Calculated properties

Formula & Symmetry & Case & Theory & Remark & Result & experimental value \\
\hline
Nb6Mo5Ge & C2/m & W substituting for Mo (site 3 of 3), 1 in 10 & DFT-r2SCAN & - & average DOS within approximately ±0.4 eV of the Fermi level 0.588 states/eV per atom & - \\
TiNiSb & F-43m & (110) surface, 12.5 Å film & BLYP & doubtful: it includes the strain energy of another functional's geometry & surface energy σ 0.56 J m⁻² & - \\
RuTa2(001) surface & I4/mmm & 9.7 Å thick film & DFT-r2SCAN & - & theoretical band-gap energy 0.00 eV & - \\
LaScSn6 & P4/mmm & neutral La vacancy, 32-atom cell, from the pure elements & DFT-PBEsol & - & energy of formation 2.50 eV & - \\
Sc3VRu4 & P4/mmm & (110) surface, 6.6 Å film & DFT-HSE06 & - & theoretical band-gap energy 0.00 eV & - \\
Ag5MgCa4 & P4/mmm & Sn substituting for Mg, 1 out of 4 & DFT-PBEsol & doubtful & substitution energy E_sub 0.02 eV & - \\
AlZnCa4 & P4/mmm & neutral Al on the Ca site (4-fold site), 24-atom host supercell, chemical potentials taken from the elemental phases & DFT-HSE06 & doubtful: it includes the strain energy of another functional's geometry & energy of formation -0.11 eV & - \\
PtSeTe & P3m1 & neutral Pt interstitial, 45-atom cell, from the pure elements & DFT-r2SCAN & doubtful: it includes the strain energy of another functional's geometry & energy of formation 1.32 eV & - \\
MgSnN2 & Pna21 & Nb substituting for Sn, 1 in 8 & SevenNet-l3i5 (machine-learned potential) & - & substitution energy E_sub -2.61 eV & - \\
In3Ca2(100) surface & Fdd2 & 8.1 Å thick film & DFT-r2SCAN & - & surface energy σ 0.71 J m⁻² & - \\
Ru3Te8 & R-3 & neutral O interstitial, supercell of 33 atoms, under ruthenium-rich conditions & vdW-DF2 & doubtful: it includes the strain energy of another functional's geometry & energy of formation -0.69 eV & - \\
PtHf2Ge2 & C2/m & - & DFT-HSE06 & - & average DOS within approximately ±0.2 eV of the Fermi level 0.238 states/eV per atom & - \\
InIrGd & P31m & Co substituting for Ir (next to 6 Gd and 3 In), 1 out of 9 & PBEsol+DMFT & - & largest paramagnetic-state d-shell local moment at long times 0.361 μ_B; highest instantaneous on-site magnetic moment of the d electrons 1.486 μ_B & - \\
Al3GaP2As2 & Cmm2 & neutral P on the As site, 32-atom simulation cell & DFT-PBEsol & - & theoretical largest energy gap near the Fermi level 1.192 eV; theoretical electronic gap between occupied and empty levels 1.192 eV & - \\
Cd4HgSeTe4 & Imm2 & - & DFT-r2SCAN & - & θD^el 157.5 K & - \\
YCa4Se5 & I4/m & - & TASK & - & average DOS within approximately ±0.2 eV of the Fermi level 0.239 states/eV per atom & - \\
Zn3CdMg4O8 & Pm & neutral Mg monovacancy (site 2 of 4), 32-atom host supercell, chemical potentials taken from the elemental phases & DFT-r2SCAN & - & energy of formation 8.71 eV & - \\
Rh5Pt2 & I4/mmm & - & DFT-r2SCAN & - & cell parameter a 2.710 Å; unit-cell parameter c 27.02 Å; theoretical density 15.14 g/cm3; mean nearest-neighbour distance 2.681 Å; min. internuclear distance 2.664 Å & - \\
AgIrMo5Ti & Pmm2 & Pt substituting for Ag, 1 out of 4 & DFT-PBEsol & - & substitution energy E_sub -2.08 eV & - \\
MoWS2Te2 & R3m & Sb substituting for Mo, 1 out of 4 & DFT-HSE06 & doubtful: the moment doesn't fit the electron count, so bands are partly filled on this k-mesh & theoretical electronic gap between occupied and empty levels 0.000 eV; net spin magnetic moment per cell 1.5 μ_B; largest atomic spin magnetic moment 0.196 μ_B & - \\
RhMnTiHf & - & (110) thin film, ≈9 Å thick, Mn → Cu substitution at the outermost Mn sites & DFT-r2SCAN & doubtful: a missing or small moment may come from starting with too little spin, or none & average DOS within approximately ±0.2 eV of the Fermi level 0.655 states/eV per atom & - \\
AuAg3Se2 & I4132 & - & DFT-r2SCAN & - & cell parameter a 10.03 Å & a = 9.967 Å (β (fischesserite, cI48), natural mineral) \\
Be2MgHg2Se3Te2 & Cm & - & DFT-PBEsol & - & formation energy per atom -0.43 eV/atom & - \\
Ni3AgY2Ge4 & C222 & Zn substituting for Ge (site 2 of 3), 1 out of 12 & DFT-r2SCAN & doubtful: it includes the strain energy of another functional's geometry & substitution energy E_sub 0.34 eV & - \\
Al3Ag(100) surface & P4/nmm & 5.7 Å thick film & TM & doubtful: it includes the strain energy of another functional's geometry & surface energy σ 1.14 J m⁻² & - \\
Ga6NbTi & P4/mmm & neutral Nb monovacancy, 32-atom simulation cell & DFT-PBEsol & - & average DOS within approximately ±0.4 eV of the Fermi level 0.304 states/eV per atom & - \\
Y3RhSi3 & P-1 & Ge substituting for Si (next to 1 Rh, 1 Si and 7 Y), 1 in 12 & DFT-r2SCAN & - & average DOS within approximately ±0.4 eV of the Fermi level 0.543 states/eV per atom & - \\
cubic titanium trialuminide & - & W substituting for Ti, dopant: W, 6.25% & DFT (LDA) & - & average DOS within approximately ±0.4 eV of the Fermi level 0.566 states/eV per atom & - \\
PdLi2Br6 & P-31m & neutral Li on the Br site, 27-atom simulation cell & HSE06+D3(BJ) & doubtful & theoretical largest energy gap near the Fermi level 1.206 eV & - \\
In4Rh5Nb & P4/mmm & - & DFT-r2SCAN & - & formation energy per atom -0.49 eV/atom & - \\
CuPt(001) surface & I41/amd & 15.2 Å thick film & DFT-r2SCAN & - & average DOS within approximately ±0.2 eV of the Fermi level 0.978 states/eV per atom & - \\
ZnPbSe2 & P63mc & Bi substituting for Pb, 1 out of 8 & BEEF-vdW & doubtful & substitution energy E_sub 0.96 eV & - \\